Simulation summary

r²SCAN run on Si at the Σ13 (431)[-111] symmetric tilt grain boundary in bcc W, substituting for W 0.6 Å from the boundary plane, one solute atom per 1.02 nm² (remark: this method missed its lab check) finished: solute segregation energy, referenced to a substitutional site in bulk W (negative values favour segregation) = -1.21 eV